Computed values

Ag3(HSeO4)(SeO4) in P1 by r²SCAN → mass density 5.28 g/cc, cohesive energy (E_coh) 3.34 eV atom⁻¹
ordered PrB2O4I0.5Cl0.5 in No. 1 by HSE (remark: 4f levels left out) → calculated minimum vertical gap between the valence and conduction bands 4.01 eV
Ca11La3Sm2O14 in No. 99, compare: mixture by GGA-PBEsol (remark: 4f levels left out) → volume V from the PBE functional revised for solids (PBEsol) 15.27 Å3/atom, E_f (PBEsol) -2.788 eV atom⁻¹
ordered Ti3Cr3Ge1.5Si0.5Sb in No. 11 by r²SCAN → mass density 6.23 g/cc, energy above the convex hull of competing phases 92 meV atom⁻¹, cohesive energy (E_coh) 4.28 eV atom⁻¹, DOS at the Fermi level 0.54 per eV per atom
SrMnGeO5 in No. 12 by r²SCAN+U → mass density 5.27 g/cc, energy above the convex hull of competing phases 1 meV atom⁻¹
Ta2Mn3Al in No. 166, (02-21)-oriented surface by r²SCAN → electron work function 4.44 eV
GeRuSiO6 in No. 1 by r²SCAN → atomic volume 11.2 Å3/atom
ordered Hg0.2Cd0.8S in No. 82, light: lamp, lifetime: 1, gap: HSE06, bands: semilocal by a photovoltaic cell's simulation (drift-diffusion, with HSE06's gap and AMSET on r²SCAN's bands) → PCE under the lamp 30.0 %, open-circuit voltage under lamp illumination 0.87 V, Isc per watt of incident lamp light 438 mA/W, FF (lamp illumination) 79 %
BeSn2N2 in No. 4 by r²SCAN+rVV10 → mass density 5.63 g/cc, energy above the convex hull of competing phases 189 meV atom⁻¹, cohesive energy (E_coh) 4.33 eV atom⁻¹
chromium(II) selenide (CrSe) in No. 139 by r²SCAN → maximum local magnetic moment 3.13 μ_B, net magnetization 0.00 T, FM stabilisation energy against the most favourable competing order -484 meV per magnetic atom [experiment: CrSe (phase not stated): ordered moment 2.9 μB (for Cr, in the basal plane, only the component perpendicular to c; non-collinear umbrella structure, total moment is larger, neutron diffraction)]
iron mononitride (FeN) in No. 186 by r²SCAN → mass density 5.24 g/cc, cohesive energy (E_coh) 4.85 eV atom⁻¹
GdCu3O3 in No. 13 by r²SCAN → mass density 6.77 g/cc, energy above the convex hull of competing phases 53 meV atom⁻¹, cohesive energy (E_coh) 5.07 eV atom⁻¹